compound; symmetry; case; method; average outward movement of the atoms coordinating the defect site [angstrom]; maximum atomic displacement in the host lattice [angstrom]
Ti4AlC2S; P-6m2; neutral Al vacancy, 32-atom cell; DFT (r2SCAN); 0.012; 0.062
HfZrPtTe6; P3m1; neutral Te vacancy (site 3 of 6), 36-atom cell; r2SCAN+D3(BJ); 0.400; 0.469
In₃BiTe₄; I4/mmm; neutral In antisite on the Te site (In_{Te}) (next to 2 Bi and 4 In), supercell of 32 atoms; DFT (r2SCAN); -0.078; 0.128
YVN₂; P6₃/mmc; neutral Y antisite on the vanadium site (Y_{V}), supercell of 32 atoms; DFT (r2SCAN); 0.127; 0.127
Sc₇NiCl₁₂; R3̄; neutral Sc vacancy (V_{Sc}) (next to 5 Cl and 1 Ni), supercell of 40 atoms; DFT (r2SCAN); 0.063; 0.195
Ca₄MgAg; P4/mmm; neutral Mg antisite on the Ca site (Mg_{Ca}) (4-fold site), supercell of 24 atoms; DFT (r2SCAN); -0.300; 0.311
ThCdNAs; R3̄m; neutral As vacancy (V_{As}), supercell of 32 atoms; DFT (r2SCAN); -0.175; 0.463
VZrCN; R3̄m; neutral Zr antisite on the vanadium site (Zr_{V}), supercell of 32 atoms; DFT (r2SCAN); 0.095; 0.189